Computed values

KLiHgF6 (space group P312); r2SCAN+SOC; DOS near EF (about ±0.2 eV) 1.133 states/eV per atom
tetragonal Ta₂Nb(100) slab (space group No. 139), thickness t = 6.6 Å; PBEsol; DOS near EF (about ±0.2 eV) 1.304 states/eV per atom
rhombohedral dibarium nitride (Ba₂N) (space group No. 166), (112̄0) surface plane, thickness t = 3.9 Å; r2SCAN; DOS near EF (about ±0.2 eV) 0.521 states/eV per atom
tetragonal Ga₂Sn₂Bi(101) slab (space group No. 139), thickness t = 3.8 Å; WC; DOS near EF (about ±0.2 eV) 0.683 states/eV per atom
cubic NbNiSn(110) slab (space group No. 216), thickness t = 10.5 Å; PBEsol; DOS near EF (about ±0.2 eV) 0.500 states/eV per atom
Ta2Pd (space group Fmmm), (110) surface, 13.8 Å film; optB88-vdW; DOS near EF (about ±0.2 eV) 0.828 states/eV per atom
trigonal Pt₂AuZn₇ (space group No. 156); HSE06; DOS near EF (about ±0.2 eV) 0.250 states/eV per atom
LuVO₃ perovskite(001) slab, thickness t = 5.1 Å; WC; DOS near EF (about ±0.2 eV) 0.597 states/eV per atom; spin polarisation of the electronic states near the Fermi level 100 %; maximum site-projected spin moment 1.805 Bohr magnetons
Sr2CaAu (space group Pnma), (010) surface, 10.3 Å film; HSE06; DOS near EF (about ±0.2 eV) 0.750 states/eV per atom
tetragonal VMn₂Al₅(100) slab (space group No. 139), thickness t = 9.5 Å; BEEF-vdW; DOS near EF (about ±0.2 eV) 0.437 states/eV per atom; spin polarisation of the electronic states near the Fermi level -21.08 %; maximum site-projected spin moment 3.020 Bohr magnetons
orthorhombic HfMoGe(001) slab (space group No. 62), thickness t = 12.4 Å; HSE06; DOS near EF (about ±0.2 eV) 0.415 states/eV per atom
rhombohedral TaNiSi(112̄0) slab (space group No. 166), thickness t = 3.9 Å; r2SCAN; DOS near EF (about ±0.2 eV) 0.865 states/eV per atom
hexagonal Ti₄AuAsN₂(112̄0) slab (space group No. 187), thickness t = 6.1 Å; HSE06; DOS near EF (about ±0.2 eV) 0.382 states/eV per atom
tetragonal IrNi(100) slab (space group No. 141), thickness t = 3.6 Å; vdW-DF-C09; DOS near EF (about ±0.2 eV) 2.080 states/eV per atom
cubic Cr₂FeAl(110) slab (space group No. 216), thickness t = 8.0 Å; PBEsol (remark: doubtful); DOS near EF (about ±0.2 eV) 0.875 states/eV per atom; spin polarisation of the electronic states near the Fermi level -35.81 %; maximum site-projected spin moment 2.387 Bohr magnetons
triclinic Sc₅SeS₅(010) slab (space group No. 2), thickness t = 10.9 Å; r2SCAN+SOC; DOS near EF (about ±0.2 eV) 0.379 states/eV per atom
triclinic Au₃GeSb(010) slab (space group No. 2), thickness t = 18.7 Å; LDA (remark: doubtful); DOS near EF (about ±0.2 eV) 0.372 states/eV per atom
ScCrO4 (space group I41/amd), (110) surface, 9.5 Å film; PBEsol; DOS near EF (about ±0.2 eV) 0.557 states/eV per atom; spin polarisation of the electronic states near the Fermi level 97.70 %; maximum site-projected spin moment 1.048 Bohr magnetons
tetragonal SrCuGa₂Al(100) slab (space group No. 119), thickness t = 4.2 Å; r2SCAN+SOC; DOS near EF (about ±0.2 eV) 0.536 states/eV per atom
monoclinic La₃RuTe(010) slab (space group No. 12), thickness t = 8.6 Å; N12; DOS near EF (about ±0.2 eV) 0.851 states/eV per atom
hexagonal ZrAuCu(112̄0) slab (space group No. 187), thickness t = 13.4 Å; r2SCAN+SOC; DOS near EF (about ±0.2 eV) 0.807 states/eV per atom
rhombohedral V₂Mn₃CoSi₂(112̄0) slab (space group No. 160), thickness t = 9.9 Å; r2SCAN+rVV10 (remark: doubtful); DOS near EF (about ±0.2 eV) 0.404 states/eV per atom; spin polarisation of the electronic states near the Fermi level -57.74 %; maximum site-projected spin moment 3.441 Bohr magnetons
Ni₂Sn₃, (0001)-cut slab, thickness ≈ 11 Å, Au substituted for the outermost Ni; HSE12; DOS near EF (about ±0.2 eV) 0.403 states/eV per atom
tetragonal IrPt (space group No. 141); r2SCAN; DOS near EF (about ±0.2 eV) 1.093 states/eV per atom; mean magnitude of the group velocity on the Fermi surface 4.613 10⁵ m/s
rhombohedral Zr₃NbTe₈ (space group No. 166), 2D sheet, 2-layer stack; BEEF-vdW (remark: doubtful); DOS near EF (about ±0.2 eV) 0.291 states/eV per atom
orthorhombic Ru₃B(110) slab (space group No. 63), thickness t = 10.6 Å; r2SCAN; DOS near EF (about ±0.2 eV) 0.885 states/eV per atom
monoclinic Zr₃Zn₄In₂(010) slab (space group No. 12), thickness t = 8.8 Å; r2SCAN; DOS near EF (about ±0.2 eV) 0.706 states/eV per atom
ScRh6Ga5 (space group Cmmm), (010) surface, 19.2 Å film; MS0; DOS near EF (about ±0.2 eV) 0.306 states/eV per atom
Pd5Ag (space group P4/mmm); r2SCAN+SOC; DOS near EF (about ±0.2 eV) 1.568 states/eV per atom
orthorhombic NbAu(100) slab (space group No. 67), thickness t = 7.2 Å; HSEsol+SOC; DOS near EF (about ±0.2 eV) 0.518 states/eV per atom
rhombohedral MgYPt₄Al₂(112̄0) slab (space group No. 166), thickness t = 10.7 Å; PBEsol; DOS near EF (about ±0.2 eV) 0.442 states/eV per atom
tetragonal Pt₅Cu(110) slab (space group No. 123), thickness t = 7.8 Å; r2SCAN (remark: doubtful); DOS near EF (about ±0.2 eV) 1.308 states/eV per atom